Compound; Case; Theory; Remark; Net W growth per cycle (100 °C) [atoms/nm²]; Net W growth per cycle (200 °C) [atoms/nm²]; Net W growth per cycle (300 °C) [atoms/nm²]; Net W growth per cycle (400 °C) [atoms/nm²]
thermal ALD of W on W(110) from W(CO)6, then CH3CH2I, then H2; doses: 10 Pa for 2 s then 100 Pa for 10 s then 100 Pa for 10 s, with 5 s purges; a mean-field microkinetic model on r²SCAN+rVV10//rev-vdW-DF2 (worse than guessing on published processes); "this model missed its lab check; the model has no sink for the precursor's carbon, so any that stays limits growth; no growth of W, with solid WC favoured; that may be false, as this functional puts deposition too far uphill"; 0.00; 0.00; 0.00; 0.00